DFT results

Crystal, Symmetry, Case, Theory, Remark, Result
trigonal AlB2P2Sb, #156, -, DFT (PBEsol), -, Hill shear modulus 74.72 GPa; E_VRH 181.9 GPa; Poisson's ratio (Voigt–Reuss–Hill average) 0.217; polycrystalline longitudinal elastic wave velocity v_l 7.305 km s⁻¹; polycrystalline shear wave velocity 4.391 km s⁻¹; Debye temperature (elastic) 566.9 K
copper iridium sulfide CuIrS2, -, "(11-20)-oriented slab, about 14 Å thick (on the ordered crystal's own axes), with Rh for the outermost Ir", r2SCAN meta-GGA, -, ionization energy 5.45 eV
trigonal Al5GaAs5Sb, #156, "neutral Va_As center (site 2 of 5), 48-atom cell, from the pure elements", HSE06 hybrid DFT, doubtful: it includes the strain energy of another functional's geometry, formation enthalpy 3.51 eV
RbK2H2F, I4/mmm, -, DFT (PBEsol), -, calculated minimum vertical band gap 3.703 eV
tetragonal scandium bismuth selenide ScBiSe, #129, "(110) slab, 5.4 Å film", r2SCAN meta-GGA, doubtful, D(E) averaged from about 0.2 eV below to about 0.2 eV above E_F 0.599 states/eV per atom
Ge8Se2TeS5, Cm, -, HLE16, -, 589 nm reflectivity 55.66 %; extinction coefficient κ (λ = 589 nm) 3.001; refractive index n (λ = 193 nm) 1.087; extinction coefficient κ (λ = 193 nm) 1.917
monoclinic Sc-Pt-Pd compound ScPt5Pd2, #12, "Au_Pt center (next to 8 Pt and 4 Sc), 1 in 20", DFT (PBEsol), -, substitution energy E_sub 0.59 eV
orthorhombic Fe-Ni compound Fe3Ni5, #65, -, EAM (force field), -, bulk modulus K 149 GPa
monoclinic Ru8SiGe3, #6, -, r2SCAN meta-GGA, -, mass per unit volume 10.73 g/cc; average nearest-neighbor distance 2.484 Å; a-axis lattice constant 5.338 Å; cell parameter along the b axis 4.079 Å; lattice constant c 7.492 Å; cell angle beta (conventional cell) 90.19 degrees
monoclinic Pt-Pd-Au compound PtPd6Au2, #12, "neutral Va_Au center, 36-atom cell, from the pure elements", DFT (PBEsol), -, formation enthalpy 1.51 eV
hexagonal francium manganese bromide FrMnBr3, #194, "(10-10) slab, 19.8 Å film", DFT (PBEsol), not the ground state, electron affinity χ 3.42 eV
trigonal Sn2TiS2Se4, #164, "Cl_Se center (next to 3 Ti), 1 in 16", HSE06+D3(BJ), doubtful: it includes the strain energy of another functional's geometry, substitution energy E_sub -0.45 eV
orthorhombic Mg-Hf-Zn-Cd compound Mg2Hf2ZnCd3, #69, -, r2SCAN meta-GGA, -, Cd–neighbour distance averaged over the 14 closest atoms 3.157 Å
orthorhombic barium lanthanum copper sulfide BaLaCuS3, #63, -, r2SCAN meta-GGA, -, median photon energy of the optical transitions 5.978 eV
LaRu2GeN, Cmcm, "(100) surface, 7.9 Å film", HSEsol, -, calculated energy band gap 0.00 eV
rhombohedral Ca-Ni-In compound Ca3Ni8In, #160, -, DFT (PBEsol), -, D(E) averaged from about 0.4 eV below to about 0.4 eV above E_F 0.869 states/eV per atom
orthorhombic Mg-Zr compound MgZr3, #59, "(100) slab, 10.3 Å film", WC, -, calculated energy band gap 0.00 eV
tetragonal copper manganese gallium selenide Cu2MnGaSe4, #121, "neutral Ga_Cu center, 32-atom cell", PBEsol+DMFT, -, largest screened d-shell local moment in the paramagnetic phase 4.407 μ_B; maximum equal-time d-shell moment 4.461 μ_B
orthorhombic Ba-Sr-Pd-Au compound Ba7SrPd2Au6, #42, -, MACE-MPA-0 (machine-learned potential), -, Hill shear modulus 14.00 GPa; E_VRH 36.32 GPa; highest Gamma-point phonon wavenumber of the calculated cell 99.72 cm⁻¹; mixing energy relative to Sr4PdAu3 and Ba4PdAu3 in the Pmm2 structure 4.126 meV/atom; Poisson's ratio (Voigt–Reuss–Hill average) 0.297; polycrystalline longitudinal elastic wave velocity v_l 2.532 km s⁻¹
Sn2GeS2Se4, C2/m, "Bi substituting for Sn, 1 in 6", r²SCAN+D3(BJ), doubtful, net spin magnetisation per cell 0.000 μ_B; largest local magnetic moment (spin contribution) 0.000 μ_B
rhombohedral gold cobalt oxide AuCoO2, #166, "(11-20) slab, 7.2 Å film", r2SCAN meta-GGA, -, largest local magnetic moment (spin contribution) 2.648 μ_B
tetragonal Mn-Pt-Cu compound MnPtCu2, #139, "Ga_Cu center, 6.25% Ga", r2SCAN meta-GGA, -, D(E) averaged from about 0.4 eV below to about 0.4 eV above E_F 0.330 states/eV per atom; spin polarization around the Fermi energy -15.58 %; net spin magnetisation per cell 34.09 μ_B; largest local magnetic moment (spin contribution) 4.052 μ_B
monoclinic indium aluminum arsenide In5Al3As8, #6, "neutral In_As center (site 3 of 8), 32-atom cell, from the pure elements", HSE06 hybrid DFT, doubtful: it includes the strain energy of another functional's geometry, formation enthalpy 2.98 eV
La2Ag4InGa3, P-4m2, "neutral La vacancy, 30-atom cell", r2SCAN meta-GGA, -, average nearest-neighbor outward relaxation at the defect site -0.005 Å; maximum change in position of a host atom 0.109 Å